(100)-oriented orthorhombic Ca1 O2 surface [Pna2₁], 3.5 Å film by TM (remark: doubtful: it includes the strain energy of another functional's geometry) => specific surface energy 1.06 J m-2
(100)-oriented tetragonal Al1 Co2 U2 surface [P4/mbm], 10.5 Å film by PBEsol => specific surface energy 2.37 J m-2